Simulation summary

At the DD-PBE0 on HSE06 geometries level, N on O's site next to N on O's site in rutile SnO2 (space group P42/mnm) (charge +1, spin 1/2, about C1 symmetry, nucleus: Sn with 4 O at 1.96 to 2.08 Å and 2 N at 2.09 to 2.14 Å, 2.09 Å from the atom with the most spin) (remark: this charge is never the stable one) shows a Voronoi spin population of the atom of 0.003 electrons.